Computed values

GGA-PBEsol predicts that tantalum tungsten molybdenum phosphide (TaWMo5P7) (space group P3m1, No. 156) has a density of states within about 0.4 eV of the Fermi energy of 0.394 states/eV per atom.
AM05 predicts that zirconium niobium oxide (ZrNbO4) (space group P-4m2, No. 115) (remark: doubtful) has a density of states within about 0.4 eV of the Fermi energy of 0.506 states/eV per atom.